DFT results

gas-phase reaction NiI2 + SiH4 → NiHI + SiH3I | transition-state theory on r2SCAN-D4//PBE0-D3(BJ) (remark: not checked against measurements; the saddle lies below the separated products; oxidative addition wasn't searched) | log10 of the rate per molecule in s⁻¹ under 100 Pa of the co-reactant (200 °C) -2.9 | log10 of the rate per molecule in s⁻¹ under 100 Pa of the co-reactant (300 °C) -1.4 | log10 of the rate per molecule in s⁻¹ under 100 Pa of the co-reactant (400 °C) -0.5
hexagonal WC (P-6m2) | r2SCAN meta-GGA (remark: not checked against measurements) | share of the projected density of states at the Fermi level (W s orbitals) 2 % | share of the projected density of states at the Fermi level (W p orbitals) 4 % | share of the projected density of states at the Fermi level (W d orbitals) 68 % | share of the projected density of states at the Fermi level (C s orbitals) 1 % | share of the projected density of states at the Fermi level (C p orbitals) 26 %